Simulation summary

A surface Ta atom (bonded to 5 N, and to O of the adsorbate; 0.7 Å below the adsorbate-free surface's top heavy atom; one of 2 alike) beside intact adsorbed Mo(CO)6 on distorted, bare (100) slab of cubic TaN (adsorbate coverage of 0.65 per nm²) was studied in r2SCAN ΔSCF on r2SCAN+rVV10 geometries (remark: its lab check passed, but had no case like this; the thin slab distorts; the surface is metastable, as it has a lower form; the slab is probably too thin, so it may be 0.4 eV off), where its core-level Ta 4f7/2 binding-energy shift (relative to the substrate's own line) equals 0.08 eV, its initial-state part of the Ta 4f7/2 shift (relative to the substrate's own line) equals -0.02 eV and its final-state (screening) part of the Ta 4f7/2 shift (relative to the substrate's own line) equals 0.10 eV. A Ta atom (bonded to 5 F, and to O of the surface) of intact adsorbed TaF5 on a-SiO₂ with OH coverage of 4.1 nm⁻² (adsorbate coverage of 0.69 per nm²) was studied in r2SCAN ΔSCF on r2SCAN+rVV10 geometries (remark: not checked against measurements; one small patch, and a learned potential made the glass; the surface is metastable, as it has a lower form; less sure for a transition metal in a compound), where its core-level Ta 4f7/2 binding-energy shift (relative to Ta bonded to 5 F in gaseous TaF5) equals -1.41 eV, its initial-state part of the Ta 4f7/2 shift (relative to Ta bonded to 5 F in gaseous TaF5) equals -0.48 eV and its final-state (screening) part of the Ta 4f7/2 shift (relative to Ta bonded to 5 F in gaseous TaF5) equals -0.93 eV.